{"formula": "Ca2MgH6", "sg": "P-3m1", "xc": "PBEsol", "formation enthalpy [eV per atom]": -0.46}
{"formula": "MoAsP", "sg": "Pca2_1", "case": "2:2 superlattice", "xc": "PBEsol", "formation enthalpy [eV per atom]": -0.43}
{"formula": "Fe2PtPdGe2", "sg": "P4mm", "xc": "PBEsol", "electronic DOS in a window of about ±0.4 eV centered on the Fermi energy [states/eV per atom]": 0.736, "spin polarisation of the electronic states near the Fermi level [%]": -69.05, "highest spin magnetic moment among all atomic sites [μB]": 1.947, "MCA energy (positive for easy-axis anisotropy) [meV per atom]": 0.200, "magneto-crystalline anisotropy energy (MAE) per volume (positive values favour an easy axis) [MJ/m³]": 2.345, "local orbital moment on the most magnetic species [μB]": 0.044}
{"formula": "FrCsPtH2", "sg": "P4/nmm", "case": "4:4 superlattice", "xc": "HSE06", "formation enthalpy [eV per atom]": -0.33}
{"formula": "MoCr5AlGa", "sg": "Pmm2", "case": "1 + 1 superlattice", "xc": "TM", "remark": "doubtful: the cell isn't fully relaxed", "electronic DOS in a window of about ±0.4 eV centered on the Fermi energy [states/eV per atom]": 0.665}
{"formula": "VCrPt2", "sg": "P4/mmm", "case": "1:1 superlattice", "xc": "TM", "net spin moment [μB/atom]": 0.22}
{"formula": "AuAl", "sg": "P21/m", "xc": "PBEsol", "electronic DOS in a window of about ±0.4 eV centered on the Fermi energy [states/eV per atom]": 0.227}
{"formula": "InSeS", "sg": "C2/m", "xc": "PBEsol", "formation enthalpy [eV per atom]": -0.46}
{"formula": "Pd4Ag2AlGa", "sg": "Pmmm", "case": "1:1 superlattice", "xc": "r2SCAN", "volume [Å3/atom]": 15.1}
{"formula": "Mo4Co2CuNi", "sg": "Pmm2", "case": "1:1 superlattice", "xc": "r2SCAN", "calculated bandgap energy [eV]": 0.00}
{"formula": "Ru3P2", "sg": "P-3m1", "xc": "PBEsol", "calculated bandgap energy [eV]": 0.00}
{"formula": "HfZrTi2Ge2", "sg": "P4mm", "case": "1:1 superlattice", "xc": "rMS-RPBEl", "electronic DOS in a window of about ±0.4 eV centered on the Fermi energy [states/eV per atom]": 0.780}